r2SCAN+rVV10 gives the (100) surface of PN2H [P212121] a surface energy γ of 1.4 J m⁻². AMSET without the carriers' screening of phonons (r2SCAN's bands fitted to HSE06's, with spin-orbit coupling) gives gamma′-gallium(II) selenide (temperature: 900, bands: hse06, carriers: holes, doping: 19) a μ<sub>p</sub> at 900 K from AMSET of 7 cm² V⁻¹ s⁻¹, a hole mobility μ<sub>h</sub> at 900 K along the second-highest-mobility axis (AMSET) of 3 cm² V⁻¹ s⁻¹, a fraction of hole scattering due to polar phonons in the pure crystal at 900 K of 86 %, an intrinsic hole–polar-phonon scattering rate at 900 K of 218.0 per ps, a μ<sub>h</sub> (p = 10¹⁹ cm⁻³, 900 K, AMSET) of 6 cm² V⁻¹ s⁻¹ and an AMSET-predicted p-type electrical conductivity at a carrier density of 10¹⁹ cm⁻³ and T = 900 K of 10 S/cm. DD-RSH-CAM predicts that NaMgF3 [Pnma] has a theoretical minimum direct energy gap less the fundamental gap with the dielectric-dependent range-separated hybrid DD-RSH-CAM of 0.00 eV. DFT (r2SCAN) predicts that BaIr2B2 [I4/mmm] has an average interband ε<sub>2</sub> from 800 to 2500 nm of 10.5, an average 700–1350 nm optical absorption per particle volume for a small spherical nanoparticle in water of 8.3 μm² per μm³ and an average 400–700 nm optical absorption per particle volume for a small spherical nanoparticle in water of 14.1 μm² per μm³. r2SCAN+rVV10 predicts that Cs<sub>3</sub>NaCuSiAs<sub>3</sub> [P-6, no. 174] has a cell volume per atom of 31 Å³/atom. r2SCAN, intrinsic part, bands filled at 300 K predicts that TaBi<sub>7</sub>H<sub>2</sub> [P-3, no. 147] has a r2SCAN SHC of 758 ħ/e S/cm and a SHC for spin along the spin-current direction (r2SCAN) of 201 ħ/e S/cm. Eliashberg theory (on r2SCAN's linear response, with PBEsol's spin-orbit correction) predicts that Hf<sub>4</sub>Ta<sub>3</sub>Mo<sub>4</sub>Os [R3m, no. 160] (spin-orbit: if heavy) has a T<sub>c</sub> (iso. Eliashberg, r2SCAN, incl. any SOC correction) of 0.0 K, a superconducting transition temperature from anisotropic Eliashberg theory in r2SCAN, including any correction for spin-orbit coupling of 0.0 K, an electron-phonon mass enhancement parameter λ at the r2SCAN level, after any spin-orbit coupling correction of 0.24, an α²F-weighted log-average phonon energy from r2SCAN, including any correction for SOC of 16.0 meV, a r2SCAN electronic specific heat coefficient γ, including any spin-orbit correction of 15.56 mJ/(mol K²) and a λ⟨ω²⟩ of 82 meV². r2SCAN+rVV10 predicts that the (110) face of TaIrSn [F-43m, no. 216] has a workfunction of 4.6 eV.